Calculated properties

monoclinic gallium sesquioxide, H_O defect, threefold (two tetrahedral Ga neighbors) O site, charge +1, no free-carrier scattering, 1e20 defects/cm³ by PBEsol (partly with r2SCAN force constants) + T-matrix and Boltzmann transport (remark: the same calculation in r2SCAN missed its lab check on dopants that give free carriers; the longest shear waves are probably too slow) => mean inverse phonon lifetime at 1 THz from the defect mass difference alone 0.0038 ns⁻¹
amorphous In-Ga-O with In:Ga = 3:1, Ga atom (bonded to 4 O; 3.91 Å from the defect) at interstitial H (charge -1; as H on metal; nearest metals In at 1.8 Å, In at 1.9 Å, Ga at 3.1 Å, In at 3.2 Å and In at 3.4 Å) by HSE06 on r2SCAN geometries (remark: such values missed their lab check; a learned potential made the glass; usually not the lowest form at this charge; includes a lasting rearrangement of the glass) => C_Q (e²qQ/h) of ⁷¹Ga 18.2 MHz